Simulation summary

MgSnAs2 in R3m
functional: DFT (PBEsol)
density of states N(E) averaged over approximately E_F ± 0.4 eV: 0.130 states/eV per atom

Ge4H, nanosheet, Br substitution at the outermost H sites
functional: DFT (PBE)
IP: 5.41 eV

Ru2Pt2NiAl5 (110) in P4mm, t_film = 4.4 Å
functional: DFT (PBE)
workfunction: 4.79 eV

bcc indium metal (111), t_film = 6.6 Å
functional: r2SCAN+SOC
workfunction: 4.03 eV
lab value: In (tetragonal, I4/mmm): work function 4.12 eV

LaCo2Ge2 (101) in I4/mmm, t_film = 3.8 Å
functional: DFT (PBE)
mean nearest-neighbor separation: 2.283 Å
slab thickness d between the centres of the outermost atoms: 3.038 Å
shortest interatomic distance: 2.224 Å

Na4IrO4 in I4/m
functional: SevenNet-l3i5 (machine-learned potential)
volume per atom: 14.1 A^3/atom

Rb2PtCl3Br3 in R3m
functional: DFT (PBE)
conduction-band effective mass: 0.71 m0

RuCuAg in I4mm
functional: PET-OMAD-S (machine-learned potential)
volume per atom: 13.8 A^3/atom

NbWS3Se in P3m1, neutral W interstitial, 24-atom cell, from the pure elements
functional: rev-vdW-DF2
remark: doubtful: a reported test of magnetic order or of stability may not show what is said of it
E_f: 0.69 eV

FeOCl-type hafnium chloronitride, nanosheet, 1-layer slab
functional: PBE0@PBE
computed E_gap: 4.04 eV
lab value: bulk HfNCl (β, R-3m): band gap 3.5 eV (indirect, approximate)

Cd3SSe2 (100) in I-4m2, t_film = 6.5 Å
functional: HSE06@PBE
IP: 6.25 eV

nickel monosilicide in Pmmn, neutral vacant Ni site, calculated in a cell of 32 atoms
functional: DFT (r2SCAN)
density of states N(E) averaged over approximately E_F ± 0.4 eV: 0.282 states/eV per atom

RuAl2Co (110) in Fm-3m, t_film = 8.2 Å
functional: MACE-MPA-0 (machine-learned potential)
surface energy γ: 2.22 J/m^2

Ir6Pt in Immm, Co substituting for Pt, 25% Co
functional: DFT (r2SCAN)
density of states N(E) averaged over approximately E_F ± 0.4 eV: 0.932 states/eV per atom
spin polarization near the Fermi level: -0.33 %
maximum spin magnetic moment on a single atom: 2.042 μB

Sn2GeSi3N8 in Pm, Bi on the Si site (site 3 of 3), substituted fraction x = 1/6
functional: DFT (PBE)
energy of substitution: 5.88 eV

Zn2Ti3O8 in R-3m, neutral Zn on the Ti site, 26-atom supercell, elemental reference states
functional: DFT (r2SCAN)
remark: doubtful: it includes the strain energy of another functional's geometry
E_f: 8.69 eV

Cs2SrPbF6 in Fm-3m
functional: PET-MAD-S 1.6 (machine-learned potential)
E_f: -3.21 eV/atom

monoclinic GaAlO3 (001), t_film = 16.5 Å
functional: PET-OMAD-S (machine-learned potential)
surface energy γ: 2.10 J/m^2

Ga3Te2Se, nanosheet
functional: DFT (LDA)
IP: 5.24 eV

BiSbSTe2 in R3m, Cd on the Sb site, substituted fraction x = 1/7
functional: PBE+D3(BJ)
energy of substitution: 0.16 eV

sodium ferrite in C2/m
functional: SCAN
maximum spin magnetic moment on a single atom: 4.074 μB
lab value: NaFeO2 (β, Pna21): ordered moment 4.2 μB (for Fe, 290 K)

rock-salt ScN in Fm-3m
functional: DFT (PBE)
length of lattice vector a: 4.511 Å
volumetric mass density: 4.266 g/cm³
mean nearest-neighbor separation: 2.256 Å
mean nearest-neighbour (NN) distance of nitrogen for a coordination number of 6: 2.256 Å
lab value: a = 4.505 Å (NaCl type), density 4.2 g/cm³

Sc2In in P6_3/mmc
functional: DFT (PBEsol)
density of states N(E) averaged over approximately E_F ± 0.2 eV: 1.352 states/eV per atom

TiTaAl4 in Amm2
functional: optB88-vdW
remark: doubtful: it includes the strain energy of another functional's geometry
E_f: -0.34 eV/atom

La5Pb3 in P6_3/mcm
functional: r2SCAN+D3(BJ)
density of states N(E) averaged over approximately E_F ± 0.4 eV: 0.874 states/eV per atom

FePdAs2Se2 (100) in P2_1, t_film = 5.8 Å
functional: MACE-MPA-0 (machine-learned potential)
surface energy γ: 0.62 J/m^2

Ni2AlAs (100) in Pmn2_1, t_film = 10.6 Å
functional: DFT (PBE)
D(E_F): 0.496 states/eV per atom

Au3CuSn4 in C2/m
functional: DFT (PBEsol)
volume per atom: 21.4 A^3/atom

MgZnO2, (010) film, about 11 Å thick ({10-10} on the underlying hexagonal axes), with Sn for the outermost Mg
functional: HSE06@PBE
computed E_gap: 2.95 eV

CdZn3S2Se2 (11-20) in P3m1, t_film = 6.0 Å
functional: DFT (PBE)
mean nearest-neighbor separation: 2.382 Å
slab thickness d between the centres of the outermost atoms: 4.758 Å
shortest interatomic distance: 2.275 Å

chromium silicon tritelluride in R-3, Al on the Si site, substituted fraction x = 1/6
functional: rev-vdW-DF2
length of lattice vector a: 6.854 Å
unit-cell edge length c: 19.83 Å
avg. dopant–NN distance (4 neighbors): 2.573 Å
volumetric strain based on volume per atom: -1.682 %

Ga2Al2P3As (010) in Cm, t_film = 5.9 Å
functional: DFT (PBEsol)
electron affinity (EA): 4.99 eV